Simulation summary

## LiScCuAl (F$\bar{4}$3m), on the lattice of LiScAuAl
rev-vdW-DF2 results
frequency of the lowest Γ-point optical mode (negative values denote imaginary frequencies): 145.1 1/cm

## Heusler MnIr$_{2}$Al
DFT (PBEsol) results
frequency of the lowest Γ-point optical mode (negative values denote imaginary frequencies): 152.8 1/cm

## InAl$_{4}$N$_{5}$ (R3m)
r2SCAN meta-GGA results
frequency of the lowest Γ-point optical mode (negative values denote imaginary frequencies): 83.06 1/cm
mean phonon thermal conductivity κ$_{ph}$ at a temperature of 300 K: 89.34 W/m-K
lattice thermal conductivity κ$_{⊥}$ (normal to c) at room temperature: 121.1 W/m-K
average lattice thermal conductivity of the isotopically pure crystal at room temperature: 89.71 W/m-K

## AuInS$_{4}$ (C2/m)
DFT (PBEsol) results
frequency of the lowest Γ-point optical mode (negative values denote imaginary frequencies): -263.1 1/cm

## In$_{3}$Al$_{2}$AsSb$_{4}$ (R3m)
SevenNet-l3i5 (machine-learned potential) results
frequency of the lowest Γ-point optical mode (negative values denote imaginary frequencies): 23.21 1/cm

## ZrPtPd2 (Cmcm)
MACE-MPA-0 (machine-learned potential) results
frequency of the lowest Γ-point optical mode (negative values denote imaginary frequencies): 84.92 1/cm

## TaGeAs (I4mm)
r2SCAN meta-GGA results
frequency of the lowest Γ-point optical mode (negative values denote imaginary frequencies): 158.7 1/cm

## InYO$_{2}$ (P6$_{3}$/mmc), on the lattice of InBiO2
DFT (PBEsol) results
frequency of the lowest Γ-point optical mode (negative values denote imaginary frequencies): 44.63 1/cm

## CdI2-type hafnium(IV) selenide, -2.4% uniaxial strain along [11-20], other dimensions held
r2SCAN+D3(BJ) results
frequency of the lowest Γ-point optical mode (negative values denote imaginary frequencies): 105.3 1/cm

## ReSSe (P-3m1)
r2SCAN+rVV10 results
frequency of the lowest Γ-point optical mode (negative values denote imaginary frequencies): 15.11 1/cm

## LuInSe$_{2}$ (R3m), -0.5% biaxial strain in the (0001) plane
r2SCAN meta-GGA results
frequency of the lowest Γ-point optical mode (negative values denote imaginary frequencies): 37.89 1/cm

## Ba$_{2}$SrPbPt$_{2}$O$_{6}$ (Cm), -0.8% biaxial strain in the (010) plane
DFT (PBEsol) results
frequency of the lowest Γ-point optical mode (negative values denote imaginary frequencies): 34.72 1/cm

## Au$_{3}$Li (P4/mmm), on the lattice of Au3Zn
DFT (PBEsol) results
frequency of the lowest Γ-point optical mode (negative values denote imaginary frequencies): 60.31 1/cm

## CaMg$_{2}$Pt$_{2}$ (I4/mmm)
MACE-MPA-0 (machine-learned potential) results
frequency of the lowest Γ-point optical mode (negative values denote imaginary frequencies): 77.55 1/cm

## plumbous oxide (PbO) (P6$_{3}$mc)
r2SCAN+rVV10 results
frequency of the lowest Γ-point optical mode (negative values denote imaginary frequencies): 20.29 1/cm

## Cd2Mg3ZnS6 (P1)
HSE06 hybrid DFT results
frequency of the lowest Γ-point optical mode (negative values denote imaginary frequencies): 57.81 1/cm

## NbPtCu2 (P4/mmm)
BLYP results
frequency of the lowest Γ-point optical mode (negative values denote imaginary frequencies): 17.36 1/cm

## AlBN$_{2}$ (P3m1), -0.5% biaxial strain in the (0001) plane
DFT (PBEsol) results
frequency of the lowest Γ-point optical mode (negative values denote imaginary frequencies): 301.1 1/cm
mean phonon thermal conductivity κ$_{ph}$ at a temperature of 300 K: 40.49 W/m-K
lattice thermal conductivity κ$_{⊥}$ (normal to c) at room temperature: 36.03 W/m-K
c-axis κ$_{lat}$ at room temperature: 49.40 W/m-K
average lattice thermal conductivity of the isotopically pure crystal at room temperature: 40.93 W/m-K

## TiHf$_{2}$ (Cmmm)
HSE06 hybrid DFT results
frequency of the lowest Γ-point optical mode (negative values denote imaginary frequencies): -121.1 1/cm

## Zr2CrMn2Fe (C2/m)
MACE-MPA-0 (machine-learned potential) results
frequency of the lowest Γ-point optical mode (negative values denote imaginary frequencies): 130.0 1/cm

## Al2In2N2PAs (Pmm2), +2% biaxial strain in the (100) plane
HSE06 hybrid DFT results
frequency of the lowest Γ-point optical mode (negative values denote imaginary frequencies): 87.00 1/cm

## RhPdZnAl (P4mm), at 6 GPa
r2SCAN meta-GGA results
frequency of the lowest Γ-point optical mode (negative values denote imaginary frequencies): 133.4 1/cm

## MgMoIr$_{2}$ (P4/mmm)
PET-OMat-S (machine-learned potential) results
frequency of the lowest Γ-point optical mode (negative values denote imaginary frequencies): 105.2 1/cm

## CsYSeTe (R3m)
DFT (PBEsol) results
frequency of the lowest Γ-point optical mode (negative values denote imaginary frequencies): 53.15 1/cm
mean phonon thermal conductivity κ$_{ph}$ at a temperature of 300 K: 1.726 W/m-K
lattice thermal conductivity κ$_{⊥}$ (normal to c) at room temperature: 2.054 W/m-K
c-axis κ$_{lat}$ at room temperature: 1.071 W/m-K
average lattice thermal conductivity of the isotopically pure crystal at room temperature: 1.732 W/m-K